Mg5SeS4 (space group I4/mmm) was studied in derived from r²SCAN and from AFQMC on cohesion (with the RPA's size correction), where its cohesive energy by AFQMC per volume equals 0.216 eV/Å³.
Within derived from r²SCAN and from AFQMC on cohesion (with the RPA's size correction), AlSiCN (space group Pmc2_1) is found to have a cohesive energy by AFQMC per volume of 0.5808 eV/Å³.
Within derived from r²SCAN and from AFQMC on cohesion (with the RPA's size correction), KBaP (space group P-62m) is found to have a cohesive energy by AFQMC per volume of 0.0869 eV/Å³.
tetragonal calcium titanium oxide (space group I4/mcm) was studied in derived from r²SCAN and from AFQMC on cohesion (with the RPA's size correction), where its cohesive energy by AFQMC per volume equals 0.5681 eV/Å³.
Within derived from r²SCAN and from AFQMC on cohesion (with the RPA's size correction), Zn2PN3 (space group Cmc21) is found to have a cohesive energy by AFQMC per volume of 0.3853 eV/Å³.
Within derived from r²SCAN and from AFQMC on cohesion (with the RPA's size correction), CaAg2Se2 (space group P-3m1) is found to have a cohesive energy by AFQMC per volume of 0.1508 eV/Å³.
Mg2Si2AsP3 (space group C2) was studied in derived from r²SCAN and from AFQMC on cohesion (with the RPA's size correction), where its cohesive energy by AFQMC per volume equals 0.1753 eV/Å³.
Within derived from r²SCAN and from AFQMC on cohesion (with the RPA's size correction), rhombohedral barium titanium oxide is found to have a cohesive energy by AFQMC per volume of 0.4884 eV/Å³.